Calculated properties

1. underdense amorphous InGaZnO4 of density 4.75 g/cm³, O atom (bonded to 1 In and 2 Zn; 2.85 Å from the defect) at an O vacancy holding two H (charge 0; as two H on metals; the missing O was bonded to 1 Ga and 2 Zn; nearest metals Ga at 1.8 Å, Zn at 2.0 Å, Zn at 2.8 Å, In at 2.9 Å and Ga at 3.7 Å): r2SCAN meta-GGA (remark: not checked against measurements; a learned potential made the glass; with the core hole its sign may differ) initial-state chemical shift of the O 1s binding energy from its mean in the defect-free film -0.41 eV, initial-state contribution to the O 1s binding energy shift, referenced to the same atom with no defect present 0.13 eV
2. pristine Co(0001), ordered monolayer of the thiol C4H10S (R-SH → RS* + ½ H2, R = butyl), molecules packed at 3.81 per nm², 1 to a cell: rev-vdW-DF2 (remark: this kind of calculation missed its lab check; such changes were mostly too negative) coating-induced work function change -1.90 eV